When EtOH adsorbed on hydroxylated monoclinic ZrO2(-111), with 2.3 terminal OH, 2.3 bridging OH and 2.3 H2O per nm² (adsorbed without dissociation, 0.75/nm²) is calculated with rev-vdW-DF2//r²SCAN+rVV10 (remark: not checked against measurements), the binding energy to the surface (negative if bound) is -1.05 eV. When the reaction O-AsCl2* + H2O → O-AsCl(OH)* + HCl (co-reactant's ligand exchange; following O-H* + AsCl3 → O-AsCl2* + HCl; the grafted As is bonded to one O of the surface) on α-cristobalite SiO2(101) at a hydroxyl coverage of 4.9 nm⁻² (one OH per silanol Si) (A_cell = 1.63 nm²) is calculated with rev-vdW-DF2//r²SCAN+rVV10 (remark: not checked against measurements), the pre-reaction adsorption energy (negative = energetically favorable) is -0.74 eV, the ΔE from infinitely separated reactants to infinitely separated products is 0.29 eV, the ΔE_rxn (separated reactants → separated products, best site found) is 0.07 eV, the energy change on going from infinitely separated reactants to surface-bound products, before any desorb is -0.06 eV and the energy of desorption of the volatile reaction product is 0.34 eV. We ran optB86b-vdW on a parallel bilayer of Bi2Se3 midway between AbCaB CaBcA and AbCaB AbCaB stacking (stacking listed bottom to top, anions in uppercase) (remark: not checked against measurements; sensitive to the choice of valence shells) and found that its energy relative to AbCaB CaBcA stacking is 47.22 meV per unit cell and its distance from the top atomic plane of the lower layer to the bottom atomic plane of the upper layer is 2.936 Å. We ran HSE on a Ge vacancy with added H near the interface of pseudomorphic Si0.5Ge0.5 on Si(001) (d_int = 3.5 Å (in Si0.5Ge0.5, from interface #1)) (remark: one site in one model; a nearby site is lower; a lower state of another sort isn't counted; not checked against measurements) and found that its hydrogen binding energy (positive when bound, relative to the free atom) for a charge-conserving reaction at q = 0 is 2.81 eV and its E_bind(H) (relative to the isolated atom, ε_F at the VBM of Si0.5Ge0.5, positive if exothermic) is 2.81 eV. We ran a collision-limit estimate on r²SCAN-D4//PBE0-D3(BJ) on the gas-phase reaction BMe2(SiH3) → BMe2 + SiH3 (remark: not checked against measurements) and found that its upper bound on log10(k∞/s⁻¹) at 200 °C is -17.0, its upper bound on log10(k∞/s⁻¹) at 300 °C is -10.8 and its upper bound on log10(k∞/s⁻¹) at 400 °C is -6.5. When gaseous Hf(vinyl)Cl3 (name: trichloro(vinyl)hafnium) is calculated with G0W0@ωB97X-D3(BJ)//ωB97X-D3(BJ) (remark: not checked against measurements), the vertical ionization energy from occupied level 7 (counted from the HOMO, degenerate levels as one) is 13.9 eV, the vertical ionization energy from occupied level 8 (counted from the HOMO, degenerate levels as one) is 14.5 eV, the vertical ionization energy from occupied level 9 (counted from the HOMO, degenerate levels as one) is 16.1 eV, the vertical ionization energy from occupied level 10 (counted from the HOMO, degenerate levels as one) is 19.2 eV, the vertical ionization energy from occupied level 11 (counted from the HOMO, degenerate levels as one) is 24.5 eV and the vertical ionization energy from occupied level 12 (counted from the HOMO, degenerate levels as one) is 24.8 eV. We ran r²SCAN on a F dopant on an O site neighboring a Ti dopant on a Hf site (FO–TiHf) in baddeleyite-type HfO2 (O site with 3 Hf ligands, mean bond length 2.08 Å, net spin moment 0 μB when the charge is +1 and 1 μB when it is 0, metastable geometry at charge 0) (remark: such energies were too low in their lab check) and found that its vertical PL energy, conduction band electron captured by the defect at q = +1 is 0.68 eV and its E_opt (vertical), electron photoionization to the conduction band from charge 0 is 2.61 eV. We ran r²SCAN on a WC(01-12) slab (P-6m2, no. 187) (stepped WC-type slab (16.1 Å thick, 5.79 × 5.82 Å lateral cell), one of its two surfaces, C at 1.44 Å depth below the top atom) (remark: r2SCAN probably overstates the clean faces' magnetism) and found that its q_Bader is -1.37 e and its nearest C–W separation is 2.103 Å. We ran r²SCAN on r²SCAN+rVV10 geometries on a C atom (bonded to H and 2 C, and to Al of the surface) of intact adsorbed phenol on bare RuAl (110) substrate (adsorbate coverage of 1.00 per nm²) and found that its Bader charge on C in the ground state is -0.19 e, its C Bader charge (core-hole state, incl. hole charge) is -1.32 e and its screening electrons gained by the adsorbate with the core hole (Bader count, which overstates charge transfer) is 0.72. When the removal of one surface atom as NH3(g) on rearranged clean β-Si3N4(0001) + 2.7 H(ads) per nm² (1.50 nm² slab cell) is calculated with rev-vdW-DF2//r²SCAN+rVV10 (remark: not checked against measurements; an upper bound), the energy cost of removal at the easiest site found, with any ligands abstracted from the surface is 6.24 eV. When the reaction cyclo[CH2CH2CH2CHCH2CH2CHCH]* → cod* + H* on Al/Cu-terminated θ-CuAl2(101) (cod: 1,5-cyclooctadiene) is calculated with harmonic transition-state theory on RPBE//rev-vdW-DF2 (remark: the barrier may be too low, as DFT didn't follow the whole path), the log10(k_1/s⁻¹), forward step, T = 200 °C is 0.4, the log10(k_1/s⁻¹), forward step, T = 300 °C is 2.6, the log10(k_1/s⁻¹), forward step, T = 400 °C is 4.2 and the lg(k_rev/s⁻¹) at 300 °C, site-normalised, unit coverages is 5.4. We ran DD-r²SCAN on a N dopant on an O site neighboring a Sn dopant on a Ga site (NO–SnGa) in beta-Ga2O3 (C2/m, no. 12) (lowest-energy configuration for each charge state) (remark: not checked against measurements) and found that its Ω_rel for q = +1 with E_F at the valence-band maximum is 8.2 Å^3 and its relaxation volume in charge state +1 with the Fermi level at the conduction band minimum is 15.4 Å^3. We ran PBE0-D3(BJ)/SMD//B3LYP-D4 on the reaction of the MoO3 model cluster MoO2(OH)-OMoO2OH with two molecules of HF in water that breaks the Mo–O bond (3 extra explicit H2O, [preassociated etchant] = 1 M, via initial coordination of the entering group to the metal) (remark: this method missed its lab check; includes the metal's uptake of water; the metal may hold too few waters; forms with a further bridge, which can be much lower, were left out) and found that its ΔG_PC relative to isolated reactants (T = 25 °C) is 15.2 kJ mol⁻¹. When an O vacancy with two H inside, in amorphous GaZnO (cation ratio Ga:Zn = 5:1) (mean across sites) is calculated with DD-PBE0 + transition-state theory with r²SCAN prefactors (remark: a learned potential made the glass; not checked against measurements), the log10 hop frequency per second over the lowest barrier taking two H bonded to metals to H2, charge 0, 100 °C is -6.1, the log10 hop frequency per second over the lowest barrier taking two H bonded to metals to H2, charge 0, 250 °C is -0.6 and the log10 hop frequency per second over the lowest barrier taking two H bonded to metals to H2, charge 0, 400 °C is 2.5. We ran r²SCAN on GaSb (F-43m) (in hydrostatic tension) and found that its lowest phonon frequency at 12% mean linear strain (small-supercell wavevectors, translational modes excluded, negative if imaginary) is 1.64 THz. When an O atom (neighbours Zn at 2.13 Å (which has 4 O), In at 2.16 Å (5 O), In at 2.16 Å (4 O), In at 2.28 Å (5 O); 2.83 Å from the defect) at an O vacancy (charge +2; the missing O was bonded to 3 In; nearest metals In at 2.2 Å, In at 2.3 Å, In at 2.4 Å, Zn at 2.8 Å and Ga at 3.4 Å) in amorphous InGaZnO4 (cooled at 3 K/ps) (1 eV broadening, energy scale calibrated to ZnO's measured peak) is calculated with r²SCAN with half a core hole (remark: not checked against measurements; a learned potential made the glass; includes a lasting rearrangement of the glass), the absolute height of the 1st of 2 peaks in the oxygen K-edge absorption spectrum is 1.18 Mb and the cross section at the 2nd of 2 maxima in the O K-edge NEXAFS is 1.14 Mb.